DFT results

* Al₂Ca₂Ni₁₅ [No. 166]: r²SCAN ΔHf -0.16 eV atom⁻¹
* NiRhS₄V [No. 74]: r²SCAN mean Bader charge on nickel atoms 0.66 e, mean Bader charge on rhodium atoms 0.60 e, mean Bader charge on vanadium atoms 1.54 e, mean Bader charge on sulfur atoms -0.70 e